Crystal & Space group & Case & experiment & Method & Mean-field Néel temperature by the fit to orders [K] & Curie-Weiss temperature by the fit to orders [K] & Magnon bandwidth by the fit to orders [meV] & Magnon speed by the fit to orders [km/s] \\
\hline
Na4CrF6 & P4/mmm & transition: Néel & - & r²SCAN+U fit to orders & 176 & -176 & 23 & 14.9 \\
VMoO3 & R3c & transition: Néel & - & r²SCAN+U fit to orders & 545 & -513 & 122 & 32.2 \\
MnO & I-4m2 & transition: Néel & MnO (fcc, Fm-3m): Curie-Weiss temperature -610 K & r²SCAN+U fit to orders & 419 & -1128 & 79 & 27.3 \\
cubic Co$_3$O$_4$ & - & transition: Néel & Curie-Weiss temperature -110 K (spinel) & r²SCAN+U fit to orders & 62 & -74 & 16 & 5.8 \\
Ni5Mn4Al6Ge3O24 & C2/m & transition: Néel & - & r²SCAN fit to orders & 160 & -213 & 65 & 7.8 \\
RuXeF$_7$ & #14 & transition: Néel & - & r²SCAN+rVV10 fit to orders & 6.0 & -7 & 1 & 0.70 \\